DFT results

compound; space group; case; theory; remark; result
MgHf2O5(001) surface; Cmcm; 10.5 Å film; PW91; -; EA 1.96 eV
CdHgSe2; P3m1; (11-20) surface, 4.3 Å film; PW91; doubtful: it includes the strain energy of another functional's geometry; E_surf 0.23 J/m2
NaAg2Al3O6; C2/m; -; PBEsol; -; electron effective mass 0.33 m0
lithium indate(001) surface; I41/amd; 7.1 Å film; HSE06@PBE; -; theoretical smallest direct gap 2.894 eV
Ca2SnP2Cl2; Pm; -; r2SCAN; doubtful: it includes the strain energy of another functional's geometry; formation energy from the elements -1.37 eV/atom
Zn6SeS2Te3; P31m; Ga incorporated on the Zn sublattice (next to 2 S, 1 Se and 1 Te), 1 in 18; HSE06; -; highest spin magnetic moment among all atomic sites 0.182 μB
TiP-type HfAs(11-20) surface; -; 3.8 Å film; PBEsol; -; "mean NN distance 2.620 angstrom; separation of the film's two opposite outermost atomic planes 2.617 angstrom; closest atom–atom distance 2.620 angstrom"
Mn2AlSb; P21; -; revPBE; -; magnetization M 1.10 Bohr magnetons per atom